Simulation summary

At the DFT (r2SCAN) level, GeNi2 [Pnma] shows a G of 48 GPa and a modulus of elasticity in tension of 133 GPa. According to r²SCAN+rVV10, Ba3In2O6 [I4/mmm] has a G of 43 GPa and a modulus of elasticity in tension of 113 GPa.